a-In-Zn-O (cation ratio In:Zn = 1:5), Zn atom (bonded to 5 O; 3.74 Å from the defect) at an O vacancy holding one H (charge +1; as H on metal; the missing O was bonded to 4 Zn; nearest metals Zn at 1.8 Å, Zn at 1.8 Å, Zn at 2.4 Å, Zn at 2.9 Å and Zn at 3.1 Å) by r²SCAN (remark: such values missed their lab check; a learned potential made the glass) → C_Q(⁶⁷Zn) 15.6 MHz, quadrupolar asymmetry 0.51
amorphous Ga2O3 (a-Ga2O3), O atom (bonded to 3 Ga; 2.90 Å from the defect) at an O vacancy holding two H (charge +2; as one H on metal and a hydroxyl; the missing O was bonded to 3 Ga; nearest metals Ga at 1.8 Å, Ga at 1.8 Å, Ga at 2.6 Å, Ga at 3.1 Å and Ga at 3.5 Å) by r²SCAN (remark: not checked against measurements; a learned potential made the glass; without the cell's charged background, about 0.2 eV higher per unit of positive charge; with the core hole its sign may differ) → initial-state contribution to the O 1s binding energy shift from the average over O atoms in the defect-free film 0.43 eV, initial-state O 1s core-level binding energy shift relative to the same atom in the defect-free structure 0.22 eV